HSE12s run on CoCuSrZn [R3m, No. 160] finished: V/N = 22.6 Å³ per atom
r2SCAN run on In3Ga3P5As [P3m1] finished: V/N = 23.4 Å³ per atom